r²SCAN+rVV10 run on In2O3(111) (bixbyite, clean surface), Cl atom (in Cl3Hf; bonded to Hf, and to In of the surface; one of 2 alike) of reacted HfCl4 (split into Cl3Hf (on In and O) and Cl (on In)), coverage 0.56 per nm² (remark: other products may be lower) finished: bond length Cl-Hf = 2.48 Å, bond length Cl-In (to the surface) = 2.76 Å, height above the adsorbate-free surface's top heavy atom = 1.9 Å